DFT-r2SCAN run on ordered Zr0.5Ti0.5Zn in P4/mmm, (2 0 1) facet finished: surface energy = 2.09 J/m2